Calculated properties

| Formula | Symmetry | Case | Theory | Remark | Result |
|---|---|---|---|---|---|
| reaction CoCp2* + H* → Co(Cp)* + CpH* on Co/Si-terminated CoSi(100) | - | - | harmonic transition-state theory on optB88-vdW//rev-vdW-DF2 | the same calculation in rev-vdW-DF2 missed its lab check on barriers; the path may rise further; only an estimate, as no saddle converged | log₁₀(k_1/s⁻¹), forward step, per site with θ = 1 for each adsorbed reactant, T = 200 °C -4.0; log₁₀(k_1/s⁻¹), forward step, per site with θ = 1 for each adsorbed reactant, T = 300 °C -1.0; log₁₀(k_1/s⁻¹), forward step, per site with θ = 1 for each adsorbed reactant, T = 400 °C 1.1; log10 of the backward rate constant in site⁻¹ s⁻¹ at 300 °C and unit coverages -15.8 |
| ZnInGaO4 | R3m | Y on In's site, ordered model, neutral, 1e20 defects/cm³, averaged over directions | HSE06 (partly with r2SCAN force constants) + T-matrix and Boltzmann transport | the same calculation in r2SCAN missed its lab check; the real, disordered material conducts heat much less well; probably a little high, from the phonon mesh | phonon thermal conductivity degradation (T = 300 K) 2.5 %; excess thermal resistivity at 300 K 1.0 m K/kW |
| near-interface Ge dangling bond backed by three Ge, Al2O3 on Ge(001) | - | 0.7 Å into the Ge from interface 1, the upper (001) face of Ge against Al2O3, total charge +1, reaction: Ge-H → bare Ge + H in a nearby bond | HISS | one path at one site in one model; the bonds that change differ from those named; an end point may not be fully relaxed; more than one step, with one saddle converged; the path dips below its start; not checked against measurements | E_TS − E_IS 0.53 eV |
| rhodium aluminide (RhAl) | Pm-3m, #221 | Mg_{Rh} | RPBE | not checked against measurements | relative formation energy of Mg (most stable site = 0) under extreme Rh-rich conditions, at which a native defect forms at no energy cost 3.78 eV; relative formation energy of Mg (most stable site = 0) under extreme Al-rich conditions, at which a native defect forms at no energy cost 0.76 eV; formation energy above that of the most favorable Mg site, for chemical potentials at the middle of their allowed range 2.27 eV |
| single ruthenium adatom on Cu(111) whose surface layer is a quarter Ni | - | - | RPBE | not checked against measurements; the added element's arrangement is assumed | lowest-barrier direction's hop activation energy 0.541 eV |
| c-indium oxide | - | Si_{In}–N_{O} complex, charge 0, C1 symmetry, local vibrational mode: the 3rd highest of 7 found about its light atoms | r2SCAN | the structure may be metastable in r2SCAN | fractional contribution of a nearby oxygen atom to the kinetic energy of the mode (greater of 2 such contributions) 0.27; proportion of the vibrational mode's kinetic energy localised on the silicon of the defect 0.23; squared amplitude of the normalized mass-weighted eigenvector on a nearby O atom (smaller value of 2 such atoms) 0.12; fraction of the mode's kinetic energy on an O atom 1.72 Å from the defect's Si (larger fraction of 2 such atoms) 0.10; fractional contribution to the mode's kinetic energy from the smaller contributor of 2 oxygen atoms 1.72 Å from the defect's silicon 0.07; mode kinetic energy fraction on O at 1.71 Å from the defect's Si 0.05 |
| wet-etch step in which HF in water breaks the Si-C bond of the SiC or SiCO model cluster Si(OH)3-CH2CH2SiH3 | - | 1 M etchant, 3 more waters treated explicitly, associative channel | PBE0-D3(BJ)/SMD//B3LYP-D4 | this method missed its lab check | ΔG of the reactant complex vs. separated reactants (25 °C) 14.8 kJ mol⁻¹; ΔG_TS1 referenced to the separate reactants (Si–F bond making and H transfer, T = 25 °C) 74.3 kJ mol⁻¹; G(adduct intermediate) − G(separated reactants) at 25 °C 68.3 kJ mol⁻¹; relative Gibbs energy of TS2 at 25 °C (Si-C cleavage and 2 H transfers, separated reactants = 0) 162.9 kJ mol⁻¹; relative free energy of the product complex (PC) at 25 °C, with the sum of the isolated reactants set to zero -92.7 kJ mol⁻¹ |
| bare TiN(100) | - | reaction [C4H9S]* + Mo(MeCp)(CO)2(NO) → [C4H9S]Mo(MeCp)(CO)(NO)* + CO (Mo(MeCp)(CO)2(NO) = dicarbonyl(methylcyclopentadienyl)(nitrosyl)molybdenum) at a full inhibitor layer of butanethiol (bound by BuSH → C4H9S* + ½ H2; 5.6 per nm²), less one molecule per cell,, 1.78 nm² cell | optB88-vdW//r2SCAN+rVV10 | not checked against measurements; an unconfirmed saddle; other bonds change too; the reference layer relaxed to a lower form | apparent activation energy relative to the separated reactants 1.62 eV; barrier height measured from the adsorbed state 2.37 eV |
| Ru(0001)-p(2×2)-O (θ = 1/4, hcp sites) | - | N atom (in C6H18N3Si; bonded to 2 C and Si; one of 3 alike) of reacted SiH(NMe2)3 (split into C6H18N3Si (on O) and H (on Ru)), adsorbed at a surface density of 0.99 × 10¹⁴ per cm² | RPBE ΔSCF on r2SCAN+rVV10 geometries | its lab check passed, but had no case like this; other products may be lower; the hole is probably overscreened in this small cell | binding energy E_b of the nitrogen 1s level with respect to the Fermi energy after calibration to one experimental line 398.93 eV |
| an adatom of Si on free-standing monolayer 2H-MoSe2 | - | - | HSE06 | the same atoms are lower as another defect; such values missed their lab check | (+1/0) charge transition level above the VBM 0.94 eV; (+1/0) charge transition level below the CBM 1.04 eV; charge-state transition energy E(+1/0) on the absolute vacuum scale -4.79 eV |
| removal of one hydrogen atom from an isolated GeH(OH) molecule to leave Ge(OH) | - | - | r2SCAN-D4//ωB97X-D3(BJ) | not checked against measurements | ΔE_diss(0 K) 2.80 eV |
| 4H-SiC | P63mc | Cd on Si's site, on the hexagonal site of Si, net spin 2 μB at charge 0 and 1 μB at charge -1 | HSE06 + one-dimensional multiphonon theory | the carrier changes its orbital on the way; from an extrapolated curve; other routes probably dominate; such values missed their lab check badly, and real capture can be far faster | hole capture cross-section σ_p at 300 K via direct multiphonon emission, defect charge q = -1 before capture 3.3e-16 cm²; hole capture cross-section σ_p at 150 K via direct multiphonon emission, defect charge q = -1 before capture 4.1e-16 cm²; hole capture cross-section σ_p at 450 K via direct multiphonon emission, defect charge q = -1 before capture 4.2e-16 cm²; nonradiative hole capture coefficient at 300 K, direct multiphonon emission, for a centre initially in charge state -1 3e-09 cm³/s; E_a of the hole-capture cross-section σ_p(T) around 300 K (initial charge state q = -1) 0.01 eV |
| pseudomorphic V on clean cubic TaN(100) | - | 1 atomic layer | r2SCAN+rVV10 | depends on the slab's thickness, as the crystal is unstable; includes a change of the substrate itself; a soft, vacancy-free slab, unlike the real crystal; the slab's layers can slide, which moves energies by 0.2 eV | work function 3.55 eV; nearest-neighbor distance from the first layer to substrate N 2.08 Å; first-layer Bader charge per atom 0.52 e; magnitude of the topmost atomic layer's Hirshfeld magnetic moment per atom (spin only) 2.38 μB; ε_d − E_F (top layer) 0.95 eV |
| gas-phase ion-pair formation e⁻ + Hnacnac → CH3NHCCHC(CH3)NCH3⁺ + CH3⁻ + e⁻ | - | parent molecule: N,N'-dimethyl-2,4-pentanediimine (enamine) | B2GP-PLYP-D3(BJ)//ωB97X-D3(BJ) | not checked against measurements | E_th (thermochemical, 0 K) 10.09 eV |
| He–Co pair (neutral atoms, isolated) | - | lowest-energy electronic solution found, vs. two non-interacting atoms | scalar-relativistic MP2 | not checked against measurements | potential energy of interaction with the atoms 0.05 Å apart 10721.0 eV; potential energy of interaction with the atoms 0.07 Å apart 6758.2 eV; potential energy of interaction with the atoms 0.1 Å apart 3983.0 eV; potential energy of interaction with the atoms 0.125 Å apart 2800.3 eV; potential energy of interaction with the atoms 0.15 Å apart 2066.4 eV; potential energy of interaction with the atoms 0.2 Å apart 1217.8 eV |
| Sb substituting for one Ru atom at a depth of 0.2 Å in Ru/Si-terminated RuSi(110) (CsCl structure) | - | optimized geometry has Sb off its nominal site | r2SCAN+rVV10 on rescaled rev-vdW-DF2 geometries | the same calculation in rev-vdW-DF2 missed its lab check on pure metals; metastable, as the impurity lies lower away from the site | substitution energy E_sub with SbH3 gas minus 3/2 H2 as the Sb reservoir and solid Ru as the Ru reservoir 0.05 eV; seg. energy (ref. like site at depth 4.2 Å, negative favors this site) -4.79 eV |